Computed values

## chromium iron germanide (CrFe6Ge6) (space group P6/mmm)
r2SCAN meta-GGA results
mass density: 7.764 g/cc
mean distance to the closest neighbouring atom: 2.518 angstrom
length of lattice vector a: 5.017 angstrom
lattice constant c: 8.073 angstrom
average nearest-neighbor distance at the 20-coordinate Cr site: 3.069 angstrom

## TiCo6Ge6 (space group P6/mmm)
r2SCAN meta-GGA results
mass density: 8.486 g/cc
mean distance to the closest neighbouring atom: 2.417 angstrom
length of lattice vector a: 4.988 angstrom
lattice constant c: 7.602 angstrom
average nearest-neighbor distance at the 20-coordinate Ti site: 2.997 angstrom

## ScMnSn (space group Pnma)
DFT (PBEsol) results
mass density: 6.293 g/cc
mean distance to the closest neighbouring atom: 2.736 angstrom
length of lattice vector a: 6.918 angstrom
unit-cell edge length b: 4.175 angstrom
lattice constant c: 7.989 angstrom
average nearest-neighbor distance at the 9-coordinate Sn site: 2.824 angstrom

## Pd4CdAg2 (space group Immm)
r2SCAN meta-GGA results
mass density: 11.10 g/cc
mean distance to the closest neighbouring atom: 2.797 angstrom
length of lattice vector a: 2.923 angstrom
unit-cell edge length b: 3.815 angstrom
lattice constant c: 20.23 angstrom
average nearest-neighbor distance at the 12-coordinate Cd site: 2.850 angstrom

## copper silver antimonide (Cu2AgSb) (space group P4/mmm)
r2SCAN meta-GGA results
mass density: 9.196 g/cc
mean distance to the closest neighbouring atom: 2.800 angstrom
length of lattice vector a: 4.123 angstrom
lattice constant c: 3.789 angstrom
average nearest-neighbor distance at the 8-coordinate Cu site: 2.800 angstrom

## NiSnCl6 (space group R-3)
r2SCAN meta-GGA results
mass density: 3.622 g/cc
mean distance to the closest neighbouring atom: 2.418 angstrom
length of lattice vector a: 6.105 angstrom
lattice constant c: 16.62 angstrom
average nearest-neighbor distance at the 6-coordinate Sn site: 2.467 angstrom

## nickel telluride (Ni2Te) (space group P6_3/mmc)
r2SCAN meta-GGA results
mass density: 8.740 g/cc
mean distance to the closest neighbouring atom: 2.498 angstrom
length of lattice vector a: 3.762 angstrom
lattice constant c: 7.595 angstrom
average nearest-neighbor distance at the 7-coordinate Ni site: 2.519 angstrom

## TlInSn2Bi2 intermetallic (space group P1)
DFT (PBEsol) results
mass density: 9.502 g/cc
mean distance to the closest neighbouring atom: 3.310 angstrom
length of lattice vector a: 8.975 angstrom
unit-cell edge length b: 8.977 angstrom
lattice constant c: 10.34 angstrom

## hafnium zirconium selenide (HfZrSe4) (space group P2/m)
r2SCAN+rVV10 results
mass density: 6.367 g/cc
mean distance to the closest neighbouring atom: 2.671 angstrom
length of lattice vector a: 6.203 angstrom
unit-cell edge length b: 3.770 angstrom
lattice constant c: 6.531 angstrom
conventional-cell β: 90.01 °

## tin silicide (SnSi7) (space group P-4m2)
r2SCAN meta-GGA results
mass density: 3.016 g/cc
mean distance to the closest neighbouring atom: 2.394 angstrom
length of lattice vector a: 3.936 angstrom
lattice constant c: 11.20 angstrom
average nearest-neighbor distance at the 4-coordinate Sn site: 2.543 angstrom

## L10 FePd (space group P4/mmm)
DFT (PBEsol) results
mass density: 10.18 g/cc
mean distance to the closest neighbouring atom: 2.647 angstrom
length of lattice vector a: 2.671 angstrom
lattice constant c: 3.711 angstrom
minimum distance from Pd to any other atom: 2.647 angstrom
expt.: a = 2.73, c = 3.73 Å (L1_0, small primitive tetragonal cell)

## Cd2CrAl3O8 (space group R-3m)
r2SCAN meta-GGA results
mass density: 5.365 g/cc
mean distance to the closest neighbouring atom: 1.964 angstrom
length of lattice vector a: 5.911 angstrom
lattice constant c: 14.91 angstrom
average nearest-neighbor distance at the 4-coordinate Cd site: 2.125 angstrom

## Pb3NiN2O (space group P4/mmm)
r2SCAN meta-GGA results
mass density: 9.787 g/cc
mean distance to the closest neighbouring atom: 2.232 angstrom
length of lattice vector a: 3.719 angstrom
mean first-shell distance ⟨R⟩ for the Pb site: 2.629 angstrom

## cadmium tin selenide (CdSnSe) (space group R3m)
DFT (PBEsol) results
mass density: 5.785 g/cc
mean distance to the closest neighbouring atom: 2.754 angstrom
length of lattice vector a: 3.620 angstrom
lattice constant c: 23.52 angstrom
average nearest-neighbor distance at the 8-coordinate Cd site: 3.483 angstrom

## LaPdCuLi (space group R3m)
r2SCAN meta-GGA results
mass density: 6.516 g/cc
mean distance to the closest neighbouring atom: 2.672 angstrom
length of lattice vector a: 4.342 angstrom
lattice constant c: 14.79 angstrom
average nearest-neighbor distance at the 6-coordinate Li site: 2.568 angstrom

## lithium molybdenum sulfide (Li2MoS4) (space group I-42m)
r2SCAN+rVV10 results
mass density: 2.384 g/cc
mean distance to the closest neighbouring atom: 2.273 angstrom
length of lattice vector a: 6.026 angstrom
lattice constant c: 9.134 angstrom
average nearest-neighbor distance at the 4-coordinate Mo site: 2.191 angstrom